First-principles data

| compound | space group | system | theory | volume [Å³/atom] |
|---|---|---|---|---|
| MgMnSe2 | P-4m2 | - | PET-OMat-S (machine-learned potential) | 26.3 |
| orthorhombic BaGdZn | #62 | - | PBE+U | 33.4 |
| trigonal Zn₂SSe | #156 | biaxially strained by -4.5% in the (0001) plane | PBE | 20.5 |
| monoclinic Pd₃Ni₅Si₈ | #6 | biaxially strained by -1.5% in the (010) plane | PBE | 13.2 |
| tetragonal Pb₃ZrNb₂O₉ | #123 | biaxially strained by +2% in the (001) plane | PET-OMat-S (machine-learned potential) | 14.6 |
| trigonal GeTaCSn | #156 | - | PBEsol | 18.0 |
| cubic Ba₂NaRuO₆ | #225 | - | SevenNet-0 (machine-learned potential) | 14.6 |
| hexagonal BaFe₂Al₉ | #191 | biaxially strained by -1% in the (0001) plane | PET-MAD-S 1.6 (machine-learned potential) | 17.8 |